{"compound": "Al(111) (clean surface)", "system": "S atom (in F3S, which has no bond to the surface; bonded to 3 F) of reacted SF6 (split into F3S (with no bond to the surface) and 3 × F (on Al)), at a coverage of 0.91/nm²", "method": "r2SCAN ΔSCF on r2SCAN+rVV10 geometries", "remark": "its lab check passed, but had no case like this; other products may be lower; a charge-transfer final state, so the main line may lie higher", "S 2p3/2 binding energy (referenced to the Fermi level, calibrated to one measured line) [eV]": 166.50}
{"compound": "freestanding anatase-phase (I41/amd) TiO₂ nanosheet with (101) faces and 6 cation layers", "system": "1 Zr_Ti in a bare 2×1 cell of 39 Å², dopants in the innermost layers", "method": "one-shot HSE06 on r2SCAN+rVV10 orbitals and geometries", "remark": "not checked against measurements; one-shot gaps come out too wide in this compound; the k-mesh can miss a band edge", "electron affinity χ on the side with the higher vacuum level [eV]": 4.26, "electron affinity χ at the face with the lower vacuum level [eV]": 4.19, "calculated energy gap (counting any surface states) [eV]": 4.16}
{"compound": "SiBr4 adsorbed on bare monoclinic HfO2(-111)", "system": "coverage 0.76 per nm², reacted: split into SiBr3 (on Hf and O) and Br (on Hf), 1 Br-Si bond opened", "method": "HSE06-D3//r2SCAN+rVV10", "remark": "not checked against measurements; other products may be lower", "E_ads for reactive adsorption from the gas phase (negative if exothermic) [eV]": -3.47}
{"compound": "(101)-oriented alpha-cristobalite SiO₂ with 4.9 Q3 Si-OH surface sites per nm²", "system": "band of the free O-H stretch of hydrogen-bonded OH2 bonded to La (one mode per cell) at the reacting site after the step La-O-H* + Hf(NMe2)4 → La-O-Hf(NMe2)3* + HNMe2 (earlier: LaCp3 binds at O-H and loses Cp as CpH, then H2O replaces the grafted group's Cp with OH, releasing CpH (twice)), 1.6 nm² supercell", "method": "DFT-PBEsol", "remark": "another conformer than in r2SCAN+rVV10; other bonds also changed, which the equation doesn't show; the product may have lower forms", "average interatomic distance in the bonds that stretch [Å]": 0.970}
{"compound": "bare rutile TiO2(110)", "system": "ligand transfer O* + MoF6 → O-MoF5* + F*, which hands F to a top Ti atom (originally bonded to 5 O), 1.15 nm² cell", "method": "HSE06-D3(BJ)//r2SCAN+rVV10", "remark": "not checked against measurements; a barrierless path may exist; its electronic state is in doubt; sensitive to the slab's thickness", "activation barrier relative to the adsorbed state [eV]": 0.39, "overall energy barrier (largest energy rise from any state to any later state) [eV]": 0.39}
{"compound": "SiH₃SiH₂ adsorbed on the Si-terminated (101̄2) face of TaSi₂ after preadsorption of 3.9 N(CH₃)₂ species per nm²", "system": "1.53 nm² surface supercell", "method": "rev-vdW-DF2", "remark": "the surface itself rearranges; an adsorbed state may be short-lived", "net charge of the adsorbed species by Bader analysis [e]": -0.56, "adsorption-induced work function change [eV]": 0.01, "top harmonic vibrational frequency of the adsorbed species [cm⁻¹]": 2151}
{"compound": "bare AlN(10-10)", "system": "surface N atom (bonded to 3 Al, and to N of the adsorbate; 0.1 Å below the adsorbate-free surface's top heavy atom) beside intact adsorbed N2O, coverage 1.08 per nm²", "method": "HSE06 ΔSCF on r2SCAN+rVV10 geometries", "remark": "its lab check passed, but had no case like this", "N 1s BE (vs. E_vac of the adsorbate-free surface, one-point calibration to experiment) [eV]": 402.63, "XPS chemical shift of N 1s from the substrate component [eV]": 1.51}
{"compound": "gaseous InH3(PH3)", "system": "name: trihydrido(phosphine)indium", "method": "binary-encounter-Bethe (BEB) theory on G0W0 levels//ωB97X-D3(BJ)", "remark": "not checked against measurements", "Maxwellian electron-impact ionization rate coefficient at T_e = 2 eV [m³/s]": 4e-16, "Maxwellian electron-impact ionization rate coefficient at T_e = 3 eV [m³/s]": 3e-15, "Maxwellian electron-impact ionization rate coefficient at T_e = 5 eV [m³/s]": 1.8e-14, "Maxwellian electron-impact ionization rate coefficient at T_e = 10 eV [m³/s]": 8.5e-14}